Ir2ZnB2 in I4/mmm (-2.4% biaxial strain in the (001) plane) was studied in PET-OMAD-S+D3(BJ) (machine-learned potential), where its E(ε) − E(0) equals 11.82 meV atom⁻¹ and its average in-plane stress (σxx + σyy)/2 (tensile > 0) equals -7.367 GPa.
Within non-SCC DFTB (tight binding), wurtzite SiC (-1.5% uniaxial strain along [0001]) is found to have an E(ε) − E(0) of 3.997 meV atom⁻¹ and a tension-positive uniaxial stress of -8.323 GPa.
Within PBE+D3(BJ), BiSb5Te6 in P3m1 (+2.4% biaxial strain in the (0001) plane, other dimensions held) is found to have an E(ε) − E(0) of 11.38 meV atom⁻¹ and an average in-plane stress (σxx + σyy)/2 (tensile > 0) of 2.283 GPa.
Cr2Te3 in P-31c (+2% biaxial strain in the (0001) plane) was studied in CHGNet 0.3.0 (machine-learned potential), where its E(ε) − E(0) equals 1.817 meV atom⁻¹ and its average in-plane stress (σxx + σyy)/2 (tensile > 0) equals 0.573 GPa.
Ag3Cu3Sn2 in Pmm2 (+1.5% biaxial strain in the (100) plane, other dimensions held) was studied in r²SCAN (remark: doubtful), where its E(ε) − E(0) equals 4.279 meV atom⁻¹.
Within MACE-MPA-0 (machine-learned potential), CaCoNiAs2 in I-4m2 (-1% biaxial strain in the (110) plane) is found to have an E(ε) − E(0) of 1.037 meV atom⁻¹ and an average in-plane stress (σxx + σyy)/2 (tensile > 0) of -1.042 GPa.
MgZnSiGeO6 in R3 (+1% uniaxial strain along [0001]) was studied in PBE, where its E(ε) − E(0) equals 0.744 meV atom⁻¹ and its tension-positive uniaxial stress equals 2.547 GPa.
Within MACE-MPA-0 (machine-learned potential), LaMnGa2 in P4/mmm (+2.4% biaxial strain in the (001) plane) is found to have an E(ε) − E(0) of 6.256 meV atom⁻¹ and an average in-plane stress (σxx + σyy)/2 (tensile > 0) of 2.042 GPa.
Within PBEsol, AgCuAu2Sn2 in Cmcm (+2.4% biaxial strain in the (001) plane) (remark: doubtful) is found to have an E(ε) − E(0) of 10.60 meV atom⁻¹.
A 2D form of GaSe (+1.2% biaxial strain in its plane) was studied in AM05, where its E(ε) − E(0) equals 2.505 meV atom⁻¹ and its avg. in-plane σ2D (tension > 0) equals 0.996 N/m.
GeO2 in C2/c (+0.8% biaxial strain in the (001) plane) was studied in PET-OMat-S (machine-learned potential), where its E(ε) − E(0) equals 0.504 meV atom⁻¹ and its average in-plane stress (σxx + σyy)/2 (tensile > 0) equals 0.592 GPa.
Within PBEsol, PbHfO3 in P4mm (+1.6% uniaxial strain along [001]) is found to have an E(ε) − E(0) of 1.622 meV atom⁻¹ and a tension-positive uniaxial stress of 2.155 GPa.